Computed values

Calculations on LiSi11B6 (Cmce) with time-dependent r²SCAN yield an energy of the dominant peak in the electron energy-loss spectrum from time-dependent DFT of 17.8 eV. Calculations on patronite VS4 (C2/c) with time-dependent r²SCAN yield an energy of the dominant peak in the electron energy-loss spectrum from time-dependent DFT of 21.5 eV. Calculations on Si26C27P (F-43m) with time-dependent r²SCAN yield an energy of the dominant peak in the electron energy-loss spectrum from time-dependent DFT of 22.6 eV. Calculations on RuBeP (Pnma) with time-dependent r²SCAN yield an energy of the dominant peak in the electron energy-loss spectrum from time-dependent DFT of 24.0 eV. With time-dependent r²SCAN, we obtain for BeS3 (I-43m) an energy of the dominant peak in the electron energy-loss spectrum from time-dependent DFT of 20.4 eV. With time-dependent r²SCAN, we obtain for Re14RuOs (P-6m2) an energy of the dominant peak in the electron energy-loss spectrum from time-dependent DFT of 28.8 eV. Calculations on Re7Ir (P63/mmc) with time-dependent r²SCAN yield an energy of the dominant peak in the electron energy-loss spectrum from time-dependent DFT of 29.0 eV. With time-dependent r²SCAN, we obtain for IrO2 (P42/mnm) an energy of the dominant peak in the electron energy-loss spectrum from time-dependent DFT of 32.8 eV. Calculations on Fe3Co2 (R-3m) with time-dependent r²SCAN yield an energy of the dominant peak in the electron energy-loss spectrum from time-dependent DFT of 25.5 eV. Calculations on Li2SiS3 (Cmc21) with time-dependent r²SCAN yield an energy of the dominant peak in the electron energy-loss spectrum from time-dependent DFT of 18.5 eV. With time-dependent r²SCAN, we obtain for LiSiB3 (R-3m) an energy of the dominant peak in the electron energy-loss spectrum from time-dependent DFT of 18.9 eV. Calculations on W2IrB6 (Cmcm) with time-dependent r²SCAN yield an energy of the dominant peak in the electron energy-loss spectrum from time-dependent DFT of 26.4 eV. With time-dependent LDA, we obtain for MoRe2B6 (Cmcm) an energy of the dominant peak in the electron energy-loss spectrum from time-dependent DFT of 26.6 eV. With time-dependent r²SCAN, we obtain for LiSi3B6 (Cmce) an energy of the dominant peak in the electron energy-loss spectrum from time-dependent DFT of 19.8 eV. Calculations on MnCN2 (R-3m) with time-dependent r²SCAN yield an energy of the dominant peak in the electron energy-loss spectrum from time-dependent DFT of 22.6 eV. Calculations on TiWC2 (R-3m) with time-dependent r²SCAN yield an energy of the dominant peak in the electron energy-loss spectrum from time-dependent DFT of 25.7 eV.